First-principles data

formula  space group  case  functional  energy relative to the Pm order with 42% unlike pairs [meV/atom]
monoclinic Mg3Zn5O8  Pm, monoclinic  Pm atomic arrangement with 46% mixed pairs  DFT (PBEsol)  -0.321